Calculated properties

| formula | space group | system | theory | remark | result |
|---|---|---|---|---|---|
| Pd2SiGe | Pmc21, orthorhombic | - | DFT-r2SCAN | - | formation energy per atom -0.46 eV atom⁻¹ |
| NiSi | - | film, in (001) orientation,, roughly 8 angstroms thick | DFT-PBE | - | electronic DOS in a window of about ±0.2 eV centered on the Fermi energy 0.476 states/eV per atom |
| AuAg3(001) surface | Pmmn, orthorhombic | 10.0 Å thick film | DFT-PBEsol | doubtful: the k-mesh, or the interpolation on it, may be too coarse | electronic DOS in a window of about ±0.2 eV centered on the Fermi energy 0.268 states/eV per atom |
| BiSb3Te6 | - | point defect Ge_Sb (site 1 of 3) in a sheet, 1 of 6 replaced | DFT-PBEsol | - | cell length a 4.215 Å; unit-cell edge length b 7.320 Å; thickness between the outermost atoms 7.467 Å; average of the 6 shortest interatomic distances from the doping site 2.968 Å; areal strain based on area per atom -1.895 % |
| Ba3Al2Si2(100) surface | Immm, orthorhombic | 8.5 Å thick film | DFT-PBE | - | electronic DOS in a window of about ±0.2 eV centered on the Fermi energy 0.815 states/eV per atom |
| Ga3Al2AsSb4 | Cm, monoclinic | neutral point defect Sb_Al (next to 1 As and 3 Sb), 30 atoms/cell | DFT-PBEsol | - | mean radial displacement of the defect's first coordination shell (positive outward) 0.272 Å; displacement d_max of the most displaced host atom 0.655 Å |
| PdNiBi2(10-10) surface | P-3m1, trigonal | 14.7 Å thick film | DFT-PBE | - | surface energy σ 0.64 J m-2 |
| Ni2AuSn(001) surface | Cmcm, orthorhombic | 6.5 Å thick film | PET-OMat-S (machine-learned potential) | - | surface energy σ 1.03 J m-2 |